First-principles data

aluminum nitride, selenium-on-nitrogen substitution, charge 0, spin 1/2, about Cs symmetry, nucleus: N with 4 Al at 1.86 to 1.90 Å, 1.88 Å from the atom with the most spin, mean of 2 alike by HSE06 -> principal ¹⁴N hyperfine value (smallest in size) 33.7 MHz, principal ¹⁴N hyperfine value (middle in size) 33.9 MHz, principal ¹⁴N hyperfine value (largest in size) 40.4 MHz, core-polarization part of the isotropic ¹⁴N hyperfine coupling -1.41 MHz